Formula & Space group & Method & Calculated smallest direct gap [eV] \\
\hline
Ba$_{2}$BrCIN$_{2}$ & Cm, No. 8 & HSE06 hybrid DFT & 5.145 \\
Ga$_{2}$GeS & I$\bar{4}$2d, No. 122 & DFT (PBEsol) & 0.683 \\